DFT results

[r2SCAN meta-GGA] alpha-tantalum, (111)-plane biaxial strain: -1.5%: ρ(300 K) = 14 micro-ohm cm [measured: unstrained Ta (Im-3m): resistivity = 12.45 μΩ cm (293 K)]
[r2SCAN meta-GGA] Na2MgSnSe4 [I-4, tetragonal]: lowest Γ-point phonon frequency excluding acoustic modes (imaginary reported as negative) = 55.85 1/cm, orientationally averaged electronic relative permittivity εr,∞ = 4.453, isotropically averaged refractive index n(λ → ∞) = 2.110, signed birefringence (nε − nω) = 0.022
[DFT-LDA] MgGePAs [I212121, orthorhombic]: cell volume per atom = 23 A^3/atom
[r2SCAN0] Ca2HgP2 [I4/mmm, tetragonal]: cell volume per atom = 27 A^3/atom